Within r²SCAN with spin-orbit coupling, monoclinic AlGaIn₂P₄ (No. 7) is found to have a valley splitting Δv of the valence band edge at the r²SCAN level of 0.000 meV.